Simulation summary

the gas-phase dissociative ionization e⁻ + SeHCl → SeCl + H⁺ + 2 e⁻ was studied in CCSD(T)//ωB97X-D3(BJ) (remark: not checked against measurements), where its 0 K thermochemical threshold energy equals 16.62 eV. Within B2GP-PLYP-D3(BJ)//ωB97X-D3(BJ), the gas-phase dissociative ionization e⁻ + BMe(OMe)2 → B(OMe)2 + CH3⁺ + 2 e⁻ (remark: not checked against measurements) is found to have a 0 K thermochemical threshold energy of 14.18 eV. Within PBE0-D3(BJ)//ωB97X-D3(BJ), the gas-phase dissociative electron attachment e⁻ + CH2C≡CH → CH2C⁻ + CH (parent molecule: propargyl radical) (remark: not checked against measurements) is found to have a 0 K thermochemical threshold energy of 6.48 eV. Within r2SCAN-D4//ωB97X-D3(BJ), the Sn(NCO)3⁻ + NCO channel of dissociative attachment to Sn(NCO)4 in the gas phase (remark: not checked against measurements) is found to have a 0 K thermochemical threshold energy of -0.88 eV.